Formula  Symmetry  Method  Plasma frequency [eV]  Rms Fermi velocity [×10⁵ m/s]  Resistivity times mean free path [×10⁻¹⁶ Ω m²]  Lowest plasma frequency [eV]  Highest plasma frequency [eV]  Resistivity times mean free path along best axis [×10⁻¹⁶ Ω m²]
nickel tin arsenide Ni5SnAs  P4/mmm, No. 123  DFT (r2SCAN)  3.78  3.01  12.1  3.68  3.97  12.0